Formula; Space group; Method; Average distance from Ir to its 8 nearest neighbors [angstrom]
RuCo2IrSi8; Cmmm; PBEsol; 2.467